## reaction Ru(C2H5)Cp(CO)2* → Ru(C2H4)Cp(CO)2* + H* on Ru(0001) precovered with 3.1 C2H5 per nm², slab area 1.59 × 10⁻¹⁴ cm² per cell
harmonic transition-state theory on rev-vdW-DF2 results
remark: this method missed its lab check on clean surfaces' barriers; the barrier may be too high, as the path starts above the reactants' lowest state; may be too fast, as any rise to the separated fragments isn't counted
log10 of the forward rate coefficient in s⁻¹ at 200 °C: 2.6
log10 of the forward rate coefficient in s⁻¹ at 300 °C: 4.4
log10 of the forward rate coefficient in s⁻¹ at 400 °C: 5.7
log10 of the reactive sticking coefficient at 300 °C, neglecting site blocking by the layer: 0.0

## the reaction SiHN(CH3)2* → N(CH3)2* + SiH* on W(110)
harmonic transition-state theory on r2SCAN+rVV10//rev-vdW-DF2 results
remark: the same calculation in rev-vdW-DF2 missed its lab check on barriers
log10 of the forward rate coefficient in s⁻¹ at 200 °C: 10.4
log10 of the forward rate coefficient in s⁻¹ at 300 °C: 11.0
log10 of the forward rate coefficient in s⁻¹ at 400 °C: 11.4
lg(k_rev/s⁻¹) at 300 °C, site-normalised, unit coverages: 5.5

## CHNH2* dissociation into NH2* + CH* on the nitrogen-terminated (10-11) surface of ε-TaN
harmonic transition-state theory on RPBE//rev-vdW-DF2 results
log10 of the forward rate coefficient in s⁻¹ at 200 °C: 9.6
log10 of the forward rate coefficient in s⁻¹ at 300 °C: 10.3
log10 of the forward rate coefficient in s⁻¹ at 400 °C: 10.7
lg(k_rev/s⁻¹) at 300 °C, site-normalised, unit coverages: -3.6

## C2H6_ad → 2 CH3_ad on Al/Ni-terminated NiAl(110)
harmonic transition-state theory on RPBE//rev-vdW-DF2 results
remark: the surface itself rearranges; the reactant is unbound in this method, so this means little
log10 of the forward rate coefficient in s⁻¹ at 200 °C: -20.5
log10 of the forward rate coefficient in s⁻¹ at 300 °C: -14.9
log10 of the forward rate coefficient in s⁻¹ at 400 °C: -11.0

## the reaction SiCl2CH3* → CH3* + SiCl2* on Mo(110)
harmonic transition-state theory on optB88-vdW//rev-vdW-DF2 results
remark: the same calculation in rev-vdW-DF2 missed its lab check on barriers; the barrier may be far too high, as the path may not begin at the reactant's lowest pose; further bonds break past the saddle
log10 of the forward rate coefficient in s⁻¹ at 200 °C: -12.7
log10 of the forward rate coefficient in s⁻¹ at 300 °C: -8.3
log10 of the forward rate coefficient in s⁻¹ at 400 °C: -5.2
lg(k_rev/s⁻¹) at 300 °C, site-normalised, unit coverages: -7.5

## the reaction Ti(CH3CH(CH3)O)* → Ti(CH3C(CH3)O)* + H* on N/Ti-terminated TiN(100)
harmonic transition-state theory on optB88-vdW//rev-vdW-DF2 results
remark: the same calculation in rev-vdW-DF2 missed its lab check on barriers; the barrier may be too low, as DFT didn't follow the whole path
log10 of the forward rate coefficient in s⁻¹ at 200 °C: 5.4
log10 of the forward rate coefficient in s⁻¹ at 300 °C: 6.9
log10 of the forward rate coefficient in s⁻¹ at 400 °C: 7.9
lg(k_rev/s⁻¹) at 300 °C, site-normalised, unit coverages: 13.1

## CO2* → CO* + O* on Ir(111) precovered with 3.9 CH/nm², slab area 1.03 × 10⁻¹⁴ cm² per cell
harmonic transition-state theory on rev-vdW-DF2 results
remark: this method missed its lab check on clean surfaces' barriers
log10 of the forward rate coefficient in s⁻¹ at 200 °C: 2.8
log10 of the forward rate coefficient in s⁻¹ at 300 °C: 4.2
log10 of the forward rate coefficient in s⁻¹ at 400 °C: 5.1
lg(k_rev/s⁻¹) at 300 °C, site-normalised, unit coverages: 2.9
log10 of the reactive sticking coefficient at 300 °C, neglecting site blocking by the layer: -8.0

## adsorbed RuF2 + adsorbed H → adsorbed RuF + adsorbed HF on Ru/Si-terminated CsCl-type RuSi(110)
harmonic transition-state theory on optB88-vdW//rev-vdW-DF2 results
remark: the same calculation in rev-vdW-DF2 missed its lab check on barriers
log10 of the site-normalized forward rate constant in s⁻¹ at unit coverages, 200 °C: 5.4
log10 of the site-normalized forward rate constant in s⁻¹ at unit coverages, 300 °C: 6.7
log10 of the site-normalized forward rate constant in s⁻¹ at unit coverages, 400 °C: 7.7
lg(k_rev/s⁻¹) at 300 °C, site-normalised, unit coverages: 5.9

## reaction of adsorbed Si2H6 with adsorbed Br to form adsorbed SiH3SiH2 and adsorbed HBr on the Si-terminated (10-12) facet of NbSi2
harmonic transition-state theory on r2SCAN+rVV10//rev-vdW-DF2 results
remark: the same calculation in rev-vdW-DF2 missed its lab check on barriers
log10 of the site-normalized forward rate constant in s⁻¹ at unit coverages, 200 °C: -3.5
log10 of the site-normalized forward rate constant in s⁻¹ at unit coverages, 300 °C: -0.5
log10 of the site-normalized forward rate constant in s⁻¹ at unit coverages, 400 °C: 1.7
lg(k_rev/s⁻¹) at 300 °C, site-normalised, unit coverages: 5.6

## the reaction N2* → 2 N* on Co/Si-terminated CoSi(100) precovered with 15.4 Si per nm², 1.17 nm² cell
harmonic transition-state theory on optB88-vdW//rev-vdW-DF2 results
remark: the same calculation in rev-vdW-DF2 missed its lab check on clean surfaces' barriers; the surface itself rearranges
log10 of the forward rate coefficient in s⁻¹ at 200 °C: 1.2
log10 of the forward rate coefficient in s⁻¹ at 300 °C: 2.5
log10 of the forward rate coefficient in s⁻¹ at 400 °C: 3.4
lg(k_rev/s⁻¹) at 300 °C, site-normalised, unit coverages: -17.2
base-10 logarithm of the reactive sticking coefficient at 300 °C: -9.3

## surface dissociation step Al(CH3)Cl2* + * → Al(CH3)Cl* + Cl* on Al/Sc-terminated Al3Sc(111)
harmonic transition-state theory on rev-vdW-DF2 results
remark: this method missed its lab check on barriers
log10 of the forward rate coefficient in s⁻¹ at 200 °C: 11.9
log10 of the forward rate coefficient in s⁻¹ at 300 °C: 12.0
log10 of the forward rate coefficient in s⁻¹ at 400 °C: 12.1
lg(k_rev/s⁻¹) at 300 °C, site-normalised, unit coverages: 10.0
base-10 logarithm of the reactive sticking coefficient at 300 °C: 0.0

## H-transfer step from adsorbed CH3CH2CHCH2 to the Rh(211) surface, CH3CH2CHCH2* → CH3CHCHCH2* + H*
harmonic transition-state theory on RPBE//rev-vdW-DF2 results
log10 of the forward rate coefficient in s⁻¹ at 200 °C: 12.2
log10 of the forward rate coefficient in s⁻¹ at 300 °C: 12.4
log10 of the forward rate coefficient in s⁻¹ at 400 °C: 12.5
lg(k_rev/s⁻¹) at 300 °C, site-normalised, unit coverages: 7.2
base-10 logarithm of the reactive sticking coefficient at 300 °C: -0.1